Simulation summary

1. Ru(0001) surface with a monolayer of hydrogen adsorbed at fcc hollow sites, surface Ru atom (bonded to 4 H and 9 Ru, and to Si of the adsorbate; 0.3 Å above the adsorbate-free surface's top heavy atom; one of 2 alike) beside intact adsorbed SiH3(NMe2), surface coverage 0.99 nm⁻²: RPBE ΔSCF on r2SCAN+rVV10 geometries (remark: its lab check passed, but had no case like this) core-level Ru 3d5/2 binding energy (from the Fermi level, calibrated to one measured line) 279.97 eV, core-level Ru 3d5/2 binding-energy shift (relative to the substrate's own line) -0.02 eV